derived from the filling of voids (a learned potential's choice of filling) predicts that Cr$_{3}$Fe$_{2}$K$_{2}$O$_{9}$ (P$\bar{3}$m1) (element: K) has a capacity on filling it with K of 51 mAh/g.
derived from the filling of voids (a learned potential's choice of filling) predicts that MoVF$_{6}$ (Fm$\bar{3}$m) has a capacity on filling it with K of 89 mAh/g.